With PBEsol+D3, we obtain for cubic Cs₂CdPbBr₆ (space group Fm3̄m) a volume of 35.7 Å³/atom.